Simulation summary

[BEEF-vdW] CoFe3Nb2 (space group P63/mmc), substitutional Zn impurity at the Fe site, 1 in 18: density of states within about 0.4 eV of the Fermi energy = 1.355 states/eV per atom, spin polarisation in the vicinity of the Fermi level = -6.33 %, total spin magnetic moment of the cell = 32.08 Bohr magnetons, largest single-site spin moment (m_max) = 1.894 Bohr magnetons
[LDA] GaCoMnNb(110) surface (space group F-43m), 6.2 Å film: magnetic moment per atom = 0.51 Bohr magnetons per atom
[r²SCAN] Y3NdS6(001) surface (space group P21/m), 10.6 Å film: largest single-site spin moment (m_max) = 2.715 Bohr magnetons
[GGA-PBEsol] rock-salt indium(II) telluride, substitutional I impurity at the Te site, 1 in 16: density of states within about 0.4 eV of the Fermi energy = 0.447 states/eV per atom
[PBEsol+SOC] FeNaH3(11-20) surface (space group P63/mmc), 5.0 Å film: density of states within about 0.2 eV of the Fermi energy = 0.444 states/eV per atom, largest single-site spin moment (m_max) = 1.801 Bohr magnetons, maximum on-site orbital magnetic moment (absolute value) = 0.125 Bohr magnetons
[LDA] AuRhV3 (space group I4mm), substitutional Ag impurity at the Rh site, 1 in 5: density of states within about 0.4 eV of the Fermi energy = 0.902 states/eV per atom
[PET-OMAD-S (machine-learned potential)] Au2MgCa (space group R-3m): incompressibility = 45 GPa
[r²SCAN] ZrHfB4 (space group P6/mmm): a-axis length = 3.151 Å, c lattice constant = 7.035 Å, crystallographic density Dx = 8.591 g/cm³, average nearest-neighbor distance ⟨dNN⟩ = 2.056 Å, minimum nearest-neighbour distance = 1.819 Å
[GGA-PBEsol] Pd2Nb (space group Immm), substitutional W impurity at the Nb site, 20% W: density of states within about 0.4 eV of the Fermi energy = 0.608 states/eV per atom
[PET-OMat-S (machine-learned potential)] Sn3Ni2RhSc3 (space group P-62m): elastic stiffness constant C44 = 76.91 GPa, polycrystalline Poisson's ratio ν (Hill average) = 0.280, speed of sound (longitudinal, polycrystalline) = 5.153 km/s, transverse elastic wave velocity in the polycrystal = 2.846 km/s, ΘD (elastic) = 357.8 K
[r²SCAN] In8P6AsSb (space group Pm), neutral Sb-on-In antisite defect (site 3 of 8), 32-atom cell: average outward displacement of the defect's nearest neighbors = 0.071 Å, greatest distance moved by any host atom = 0.400 Å
[GAM] scandium oxide fluoride (ScOF) (space group P41212), substitutional Se impurity at the O site, 1 in 16 (remark: doubtful: it includes the strain energy of another functional's geometry): substitution energy E_sub = 5.09 eV
[PET-OMat-S (machine-learned potential)] Zn3AuIr2(110) surface (space group P4/mmm), 8.7 Å film: surface formation energy = 1.29 J/m²
[GGA-PBEsol] Pt5RhTa6 (space group Immm), neutral missing Ta atom (next to 7 Pt, 1 Rh and 4 Ta), 36-atom cell, from the pure elements: formation energy E_f = 2.52 eV
[HSE] RaLi2GeTe2Se2 (space group Fmm2): heat of formation = -1.11 eV per atom
[GGA-PBEsol] Li4BaAs2 (space group R-3m), Si substituting for As, 1 in 14: substitution energy E_sub = 2.65 eV
[r²SCAN] Mg4ZrAg5 (space group P4/mmm), (101) surface, 12.4 Å film: surface formation energy = 1.21 J/m²
[GGA-PBEsol] CaRhBi2 (space group P4/nmm), (101) surface, 8.2 Å film: E_vac − EF = 4.03 eV
[BEEF-vdW] GaTaSc(001) surface (space group P4/nmm), 14.9 Å film: E_vac − EF = 3.71 eV
[r²SCAN] NiCo2Ti (space group P4/mmm), neutral missing Co atom, 32-atom cell, from the pure elements (remark: doubtful): formation energy E_f = 1.99 eV
[HISS] Sb2SeTe2, neutral Te-on-Sb antisite defect (next to 2 Se and 4 Te) in a sheet, 20-atom cell: calculated energy separation between the highest filled and lowest empty states = 0.000 eV, largest single-site spin moment (m_max) = 0.316 Bohr magnetons
[r²SCAN] NbLiTe2 (space group P63/mmc), substitutional vanadium impurity at the Nb site, 1 in 8: a-axis length = 3.785 Å, c lattice constant = 14.72 Å, mean distance between the dopant and its 6 nearest neighbours = 2.749 Å, per-atom volume change ΔV/V0 = -0.590 %
[HSE] Ga6ZnHf (space group P4/mmm), neutral Zn-on-Hf antisite defect, 32-atom cell, from the pure elements (remark: doubtful: it includes the strain energy of another functional's geometry): formation energy E_f = 2.13 eV
[MACE-MPA-0 (machine-learned potential)] Co6MnV (space group Amm2): mean atomic volume = 11.1 Å^3/atom
[optB88-vdW] Sn2GeSi (space group Cm), neutral missing Si atom (site 3 of 3), 24-atom cell, from the pure elements (remark: doubtful: it includes the strain energy of another functional's geometry): formation energy E_f = 1.06 eV
[EV93] MoV3(010) surface (space group Cmcm), 12.6 Å film: density of states within about 0.2 eV of the Fermi energy = 1.415 states/eV per atom
[PET-OMat-S (machine-learned potential)] Mo4WNb2Ta (space group P2/m): incompressibility = 229 GPa
[LDA] YWN3 (space group Pmc21): calculated smallest direct gap = 1.937 eV
[r²SCAN] NiPdPt6Ge4 (space group Pm): incompressibility = 174 GPa
[r²SCAN] ZrSeTe, I substituting for Se in a sheet, 1 in 12 (remark: doubtful): E_vac − EF = 4.74 eV
[rev-vdW-DF2] Ca4PdAg (space group P4/mmm), neutral Ag-on-Pd antisite, 24-atom cell: density of states within about 0.4 eV of the Fermi energy = 0.654 states/eV per atom
[PET-OMat-S (machine-learned potential)] PtCo2Ni3 (space group Pm): transverse elastic wave velocity in the polycrystal = 2.821 km/s, ΘD (elastic) = 412.1 K